formula  symmetry  method  result
CNpO5Tl  P6_3/mmc  r2SCAN shifted to the HSE06 gap  refractive index in the long-wavelength limit 1.83; high-frequency dielectric constant 3.34; refractive index at 589 nm 1.85; birefringence in the long-wavelength limit 0.133; birefringence Δn at 589 nm 0.137; Abbe coefficient 53
TlNi2S3  P-3m1  r2SCAN shifted to the HSE06 gap  refractive index in the long-wavelength limit 4.04; high-frequency dielectric constant 16.3; refractive index at 589 nm 3.92; birefringence in the long-wavelength limit 0.178; birefringence Δn at 589 nm 0.630; photon energy hν at the 1 per micron onset of direct absorption 1.00 eV
AgBi2CuSe4  Pmn2_1  r2SCAN shifted to the HSE06 gap+SOC  refractive index in the long-wavelength limit 3.60; high-frequency dielectric constant 13.0; refractive index at 589 nm 3.38; birefringence in the long-wavelength limit 0.431; birefringence Δn at 589 nm 0.524; photon energy hν at the 1 per micron onset of direct absorption 0.97 eV
K2LiNp2S6  C2/m  r2SCAN+rVV10 shifted to the HSE06 gap  refractive index in the long-wavelength limit 2.70; high-frequency dielectric constant 7.29; refractive index at 589 nm 2.57; birefringence in the long-wavelength limit 1.070; birefringence Δn at 589 nm 0.397; photon energy hν at the 1 per micron onset of direct absorption 0.99 eV
F6FeTi  P-1  r2SCAN+U shifted to the HSE06 gap  refractive index in the long-wavelength limit 1.64; high-frequency dielectric constant 2.69; refractive index at 589 nm 1.80; birefringence in the long-wavelength limit 0.089; birefringence Δn at 589 nm 0.290; photon energy hν at the 1 per micron onset of direct absorption 2.25 eV
Cl3PZn3  Pm  r2SCAN+rVV10 shifted to the HSE06 gap  refractive index in the long-wavelength limit 2.03; high-frequency dielectric constant 4.12; refractive index at 589 nm 2.10; birefringence in the long-wavelength limit 0.039; birefringence Δn at 589 nm 0.048; photon energy hν at the 1 per micron onset of direct absorption 3.60 eV
Ba2YCoO5  P21/c  r2SCAN+U shifted to the HSE06 gap  refractive index in the long-wavelength limit 1.96; high-frequency dielectric constant 3.82; refractive index at 589 nm 2.01; birefringence in the long-wavelength limit 0.071; birefringence Δn at 589 nm 0.087; Abbe coefficient 23
FrK5I6  C2/m  r2SCAN shifted to the HSE06 gap+SOC  refractive index in the long-wavelength limit 1.73; high-frequency dielectric constant 2.98; refractive index at 589 nm 1.77; birefringence in the long-wavelength limit 0.001; birefringence Δn at 589 nm 0.001; Abbe coefficient 26
MnO4Ti  P2/c  r2SCAN+U shifted to the HSE06 gap  refractive index in the long-wavelength limit 2.60; high-frequency dielectric constant 6.78; refractive index at 589 nm 2.79; birefringence in the long-wavelength limit 0.132; birefringence Δn at 589 nm 0.169; Abbe coefficient 10
Al4Pu4O11  Pm  r2SCAN shifted to the HSE06 gap  refractive index in the long-wavelength limit 2.73; high-frequency dielectric constant 7.44; refractive index at 589 nm 1.40; birefringence in the long-wavelength limit 0.162; birefringence Δn at 589 nm 1.089; photon energy hν at the 1 per micron onset of direct absorption 1.25 eV
AgF8K2Pb  P-1  r2SCAN shifted to the HSE06 gap  refractive index in the long-wavelength limit 1.52; high-frequency dielectric constant 2.31; refractive index at 589 nm 1.54; birefringence in the long-wavelength limit 0.131; birefringence Δn at 589 nm 0.150; Abbe coefficient 29
RbLiS  P4/nmm  r2SCAN shifted to the HSE06 gap  refractive index in the long-wavelength limit 1.91; high-frequency dielectric constant 3.64; refractive index at 589 nm 1.97; birefringence in the long-wavelength limit 0.009; birefringence Δn at 589 nm 0.011; Abbe coefficient 20
C18H12BeN2O2S2  Aea2  r2SCAN+rVV10 shifted to the HSE06 gap  refractive index in the long-wavelength limit 1.92; high-frequency dielectric constant 3.70; refractive index at 589 nm 2.04; birefringence in the long-wavelength limit 0.225; birefringence Δn at 589 nm 0.220; Abbe coefficient 8.7
Zn4AsNBr2  I-4  r2SCAN shifted to the HSE06 gap  refractive index in the long-wavelength limit 2.33; high-frequency dielectric constant 5.44; refractive index at 589 nm 2.51; birefringence in the long-wavelength limit 0.030; birefringence Δn at 589 nm 0.070; photon energy hν at the 1 per micron onset of direct absorption 2.30 eV
Br3CuLiNa  P2_1/m  r2SCAN shifted to the HSE06 gap  refractive index in the long-wavelength limit 1.81; high-frequency dielectric constant 3.28; refractive index at 589 nm 1.85; birefringence in the long-wavelength limit 0.025; birefringence Δn at 589 nm 0.031; Abbe coefficient 30
AgAlI4  I-4  r2SCAN+rVV10 shifted to the HSE06 gap  refractive index in the long-wavelength limit 2.04; high-frequency dielectric constant 4.17; refractive index at 589 nm 2.11; birefringence in the long-wavelength limit 0.010; birefringence Δn at 589 nm 0.009; Abbe coefficient 21
KAgCO3 (silver potassium carbonate)  Ibca  r2SCAN shifted to the HSE06 gap  refractive index in the long-wavelength limit 1.81; high-frequency dielectric constant 3.27; refractive index at 589 nm 1.85; birefringence in the long-wavelength limit 0.070; birefringence Δn at 589 nm 0.069; Abbe coefficient 25
DyGaI6Tl2  R3  r2SCAN+rVV10 shifted to the HSE06 gap  refractive index in the long-wavelength limit 2.25; high-frequency dielectric constant 5.04; refractive index at 589 nm 2.39; birefringence in the long-wavelength limit 0.068; birefringence Δn at 589 nm 0.084; Abbe coefficient 11
Cs2IO6Rb3  C2/m  r2SCAN shifted to the HSE06 gap  refractive index in the long-wavelength limit 1.74; high-frequency dielectric constant 3.03; refractive index at 589 nm 1.77; birefringence in the long-wavelength limit 0.027; birefringence Δn at 589 nm 0.031; Abbe coefficient 36
CsI6Li2Sc  R-3  r2SCAN+rVV10 shifted to the HSE06 gap  refractive index in the long-wavelength limit 1.89; high-frequency dielectric constant 3.57; refractive index at 589 nm 1.96; birefringence in the long-wavelength limit 0.025; birefringence Δn at 589 nm 0.037; Abbe coefficient 16
beta-Sr2CrO4  Pna21  r2SCAN+U shifted to the HSE06 gap  refractive index in the long-wavelength limit 1.90; high-frequency dielectric constant 3.61; refractive index at 589 nm 1.94; birefringence in the long-wavelength limit 0.012; birefringence Δn at 589 nm 0.011; Abbe coefficient 29
yavapaiite-type BaO8P2Ti  -  r2SCAN shifted to the HSE06 gap  refractive index in the long-wavelength limit 1.78; high-frequency dielectric constant 3.17; refractive index at 589 nm 1.82; birefringence in the long-wavelength limit 0.052; birefringence Δn at 589 nm 0.063; Abbe coefficient 29
CsRb(NH2)2  Pm  r2SCAN+rVV10 shifted to the HSE06 gap  refractive index in the long-wavelength limit 1.65; high-frequency dielectric constant 2.74; refractive index at 589 nm 1.69; birefringence in the long-wavelength limit 0.074; birefringence Δn at 589 nm 0.099; Abbe coefficient 28
PtGe2Te2Se2  C2/m  r2SCAN+rVV10 shifted to the HSE06 gap  refractive index in the long-wavelength limit 4.33; high-frequency dielectric constant 18.8; refractive index at 589 nm 4.80; birefringence in the long-wavelength limit 1.352; birefringence Δn at 589 nm 0.796; photon energy hν at the 1 per micron onset of direct absorption 0.57 eV